Simulation summary

r2SCAN on r2SCAN+rVV10 geometries predicts that a surface Ta atom (bonded to 3 N, and to 2 C and O of the adsorbate; level with the adsorbate-free surface's top heavy atom; one of 2 alike) beside reacted hexafluoroacetylacetone (enol) (split into C5HF6O2 (on Ta) and H (on Ta)) on bare θ-TaN(0001), ending in Ta (coverage 1.12 per nm²) (remark: the surface is metastable, as it has a lower form; other products may be lower) has a Bader charge of Ta (ground state) of 1.23 e and a Bader charge of Ta (with the core hole, counting its charge) of 0.64 e.
r2SCAN on r2SCAN+rVV10 geometries gives a surface Ta atom (bonded to 10 Ta, and to B and Cl of the adsorbate; 0.1 Å above the adsorbate-free surface's top heavy atom; Ta-Ta 2.77 to 3.39 Å, Ta-adsorbate B 2.23 Å, Ta-adsorbate Cl 2.54 Å) beside reacted BCl3 (split into BCl (on Ta) and 2 × Cl (on Ta)) on bare Ta(110) (coverage 0.81 per nm²) (remark: other products may be lower) a Bader charge of Ta (ground state) of 0.34 e and a Bader charge of Ta (with the core hole, counting its charge) of -0.38 e.